Task: estimate the r2SCAN on HSE06 geometries result for the O_i–O_i center in alpha-Al2O3 (spin-1/2 center with charge +1 and roughly C1 symmetry).
Answer: summed spin population Σρ(Al) 0.00 electrons and summed spin population Σρ(O) 1.00 electrons

Task: estimate the HSE06 hybrid DFT result for C_N in wurtzite AlN (Q = +2, S = 1/2, point group ~Cs) (remark: this charge is never the stable one; the ground state is unsure).
Answer: summed spin population Σρ(Al) 0.14 electrons, summed spin population Σρ(C) 0.61 electrons and summed spin population Σρ(N) 0.25 electrons